| Crystal | Symmetry | Case | Functional | Remark | ΔEf [eV] |
|---|---|---|---|---|---|
| La2PdCu3 | Fmmm | neutral Pd-on-La antisite (next to 8 Cu and 4 Pd), 36-atom cell, from the pure elements | HSE06 | doubtful: it includes the strain energy of another functional's geometry | 1.77 |